Computed values

| Compound | Symmetry | Case | Method | Remark | Result |
|---|---|---|---|---|---|
| AgCa₅Pd₄ | P4/mmm | (101) surface plane, d_slab = 3.4 Å | PBEsol | - | theoretical band gap 0.00 eV |
| Ba₅P₄ | Cmce | (001) surface plane, d_slab = 4.2 Å | PBEsol | - | electron affinity 1.56 eV |
| Cl₆PdTl₂ | Fm3̄m | (111) surface plane, d_slab = 11.2 Å | HSE06 | - | ionization energy 7.84 eV |
| NbW3Mo2 | Imma | - | PBEsol | - | theoretical band gap 0.00 eV |
| Hf2TiGe2 | P4/mbm | - | PET-OMat-S (machine-learned potential) | - | formation energy -0.69 eV per atom |
| AgCu₂ | I4/mmm | - | HSE06 | doubtful: it includes the strain energy of another functional's geometry | formation energy 0.08 eV per atom |
| AlAu₂Ca | P6₃/mmc | - | SevenNet-0 (machine-learned potential) | - | formation energy -0.71 eV per atom |
| Al₂In₂NP₃ | P3m1 | (112̄0) surface plane, d_slab = 5.8 Å | mTASK | - | electron affinity 3.33 eV |
| Ag₂CaCu₉ | C2/m | neutral Cu vacancy defect (site 3 of 3), periodic cell with 36 atoms | HSEsol | - | density of states within about 0.4 eV of the Fermi level 0.259 states/eV per atom |
| AlAsGa₆Sb₆ | R3m | neutral O interstitial defect, periodic cell with 42 atoms | PBEsol | - | density of states within about 0.4 eV of the Fermi level 0.135 states/eV per atom |
| Co4PdNi | P-6m2 | neutral Co vacancy (next to 9 Co and 3 Pd), 54-atom cell | PBEsol | doubtful | net spin moment of the cell 67.07 μB |
| CaMnRuGe2 | I-4m2 | (100) surface, 6.0 Å film | r²SCAN | - | density of states within about 0.2 eV of the Fermi level 0.491 states/eV per atom; spin polarisation near the Fermi level -7.86 %; largest spin moment on one atom 3.657 μB |
| C₃Cr₂Ta₄ | P3m1 | W substitutional on Ta (site 4 of 4), 1 in every 16 substituted | r2SCAN+SOC | doubtful: it includes the strain energy of another functional's geometry | substitution energy 0.82 eV |
| RhPdGa | I4mm | - | r²SCAN | - | density of states within about 0.2 eV of the Fermi level 0.507 states/eV per atom; mean Fermi velocity 5.806 10⁵ m/s |
| Sc2PdSi2 | P4/mbm | (100) surface, 6.3 Å film | LDA | doubtful: it includes the strain energy of another functional's geometry | surface energy 2.00 J/m² |
| Al₅NiRh₂Ru₂ | P4mm | (110) surface plane, d_slab = 6.3 Å | r²SCAN | - | work function 4.81 eV |